Calculated properties

ZnInSbTe in No. 160 | strained cells' stresses (r²SCAN+rVV10) | longitudinal modulus, as AMSET was given it 77 GPa
Hg₂CdS₃ in No. 9 | strained cells' stresses (r²SCAN+rVV10) | longitudinal modulus, as AMSET was given it 81 GPa
ZrSnO₃ in No. 148 | strained cells' stresses (r²SCAN) | longitudinal modulus, as AMSET was given it 56 GPa
MgGa₂SiN₄ in No. 31, temperature: 300, carriers: electrons, doping: 19 | r2SCAN | longitudinal modulus, as AMSET was given it 343 GPa
CdAlBiTe in R3m | strained cells' stresses (r²SCAN+rVV10) | longitudinal modulus, as AMSET was given it 70 GPa
InGeTe₃ in No. 148, temperature: 600, bands: hse06, carriers: holes, doping: 19 | strained cells' stresses (r²SCAN+rVV10) | longitudinal modulus, as AMSET was given it 47 GPa
BaSiN₂ in No. 64 | strained cells' stresses (r²SCAN+rVV10) | longitudinal modulus, as AMSET was given it 164 GPa
AgSbTeO6 in P-31c | strained cells' stresses (r²SCAN) | longitudinal modulus, as AMSET was given it 122 GPa
BaU2O7 in I41/amd | strained cells' stresses (r²SCAN) | longitudinal modulus, as AMSET was given it 135 GPa
LaRhSe3 in Pnma, temperature: 600, carriers: electrons, doping: 19 | strained cells' stresses (r²SCAN+rVV10) | longitudinal modulus, as AMSET was given it 146 GPa
Ca₃PbSe₄ in No. 47 | strained cells' stresses (r²SCAN+rVV10) | longitudinal modulus, as AMSET was given it 99 GPa
MgCdZn2Te4 in I-4, temperature: 900, bands: hse06, carriers: holes, doping: 19 | strained cells' stresses (r²SCAN+rVV10) | longitudinal modulus, as AMSET was given it 70 GPa
Ga₄SiSb₂Se in No. 121 | strained cells' stresses (r²SCAN+rVV10) | longitudinal modulus, as AMSET was given it 96 GPa
Sr₃GeBr₂ in No. 12, temperature: 600, bands: hse06, carriers: holes, doping: 19 | strained cells' stresses (r²SCAN) | longitudinal modulus, as AMSET was given it 43 GPa
β-gallium oxide hydroxide in No. 31 | strained cells' stresses (r²SCAN) | longitudinal modulus, as AMSET was given it 288 GPa
NaInCl₃ in No. 146 | strained cells' stresses (r²SCAN) | longitudinal modulus, as AMSET was given it 30 GPa
Sr₃Ir(CN)₃ in No. 176, temperature: 600, carriers: holes, doping: 19 | r2SCAN | longitudinal modulus, as AMSET was given it 95 GPa
RbSn in No. 142, temperature: 600, carriers: holes, doping: 19 | r2SCAN | longitudinal modulus, as AMSET was given it 24 GPa
Mg₃Te₂Se in No. 9 | strained cells' stresses (r²SCAN+rVV10) | longitudinal modulus, as AMSET was given it 61 GPa
Hg2Zn2Te3S in C2 | strained cells' stresses (r²SCAN+rVV10) | longitudinal modulus, as AMSET was given it 77 GPa
Cd₄TeS₃ in No. 31 | strained cells' stresses (r²SCAN+rVV10) | longitudinal modulus, as AMSET was given it 77 GPa
Cd₂PI in No. 122 | strained cells' stresses (r²SCAN) | longitudinal modulus, as AMSET was given it 51 GPa
MgCd2O3 in P-3m1, temperature: 300, bands: hse06, carriers: holes, doping: 19 | strained cells' stresses (r²SCAN) | longitudinal modulus, as AMSET was given it 240 GPa
Sc₃GaO₆ in No. 148 | strained cells' stresses (r²SCAN) | longitudinal modulus, as AMSET was given it 304 GPa
Ba₃W₂O₉ in No. 167, temperature: 900, bands: hse06, carriers: electrons, doping: 19 | strained cells' stresses (r²SCAN) | longitudinal modulus, as AMSET was given it 111 GPa
Cd₅Ga₂Se₈ in No. 119 | strained cells' stresses (r²SCAN+rVV10) | longitudinal modulus, as AMSET was given it 68 GPa
Sb2TeS2 in R3m | strained cells' stresses (r²SCAN+rVV10) | longitudinal modulus, as AMSET was given it 64 GPa
Cd2OS in I-42d | strained cells' stresses (r²SCAN) | longitudinal modulus, as AMSET was given it 103 GPa
CuPdSbS₃ in No. 19, temperature: 600, carriers: holes, doping: 19 | strained cells' stresses (r²SCAN+rVV10) | longitudinal modulus, as AMSET was given it 94 GPa
TaI2Cl2 in Immm | strained cells' stresses (r²SCAN+rVV10) | longitudinal modulus, as AMSET was given it 35 GPa
Sn2SiS6 in C2/c | strained cells' stresses (r²SCAN+rVV10) | longitudinal modulus, as AMSET was given it 33 GPa
AgInSnSe₄ in No. 82 | strained cells' stresses (r²SCAN+rVV10) | longitudinal modulus, as AMSET was given it 53 GPa